Computed values

1. Hf3PTe3 [P21/m], (010) surface, 5.7 Å film: PBEsol density of electronic states g(E) within roughly 0.2 eV on either side of the Fermi level 0.392 states/eV per atom